Zr4HfO10 (space group Immm), at 12 GPa / PET-OMAD-S (machine-learned potential) / V/N 10.3 Å3/atom
titanium zirconium nitride (Ti2ZrN3) (space group P2/m) / GGA-PBEsol / ΔEf -1.90 eV/atom